Computed values

1. added carbon atom in amorphous Ta50C25N25, mean across simulation boxes, uncorrected for zero-point motion: r²SCAN (remark: not checked against measurements; a most stable site has a host atom moved to another place, and a lower one may have been missed; one hop may have a higher saddle; exchange with the host's own atoms wasn't searched, and may be easier; for H in metallic glasses such barriers are mostly above the measured ones; a learned potential made the glass) diffusion activation energy 3.34 eV
2. added chlorine atom in amorphous TiN, in one cell, at the highest saddle of the easiest endless path, with nearby atoms Ti 2.23, Ti 2.39, Ti 2.46, Ti 2.54, N 2.55, Ti 2.66, Ti 2.76 Å away, without zero-point energy: RPBE on rescaled r²SCAN geometries (remark: not checked against measurements; the glass itself settled at a site, which makes this unsure; a site's energy may be too low, if the glass itself settled; a most stable site has a host atom moved to another place, and a lower one may have been missed; one hop may have a higher saddle; the chain of hops may not join up in DFT; for H in metallic glasses such barriers are mostly above the measured ones; a learned potential made the glass) diffusion activation energy 4.30 eV